DFT results

When CaCuB3As (I4/mmm) is calculated with r2SCAN, the calculated band gap is 0.00 eV.
When the (100) surface of HgZn3Se4 (Pmn21) is calculated with r2SCAN+rVV10, the surface energy γ is 0.43 J m-2.
We ran a thermal average over PBEsol's bands (fitted to HSE06's, with spin-orbit coupling) on tetragonal Cd₂AsI (I4̄2d) (carriers: holes) and found that its hole conductivity effective mass (HSE06 bands) is 0.691 m_0.
When Magnéli phase Ti₇O₁₃ is calculated with HSE06, on the structure from r2SCAN+U, of the electrons alone, at long wavelengths, the refractive index (RI) is 2.541 and the double refraction is 0.508.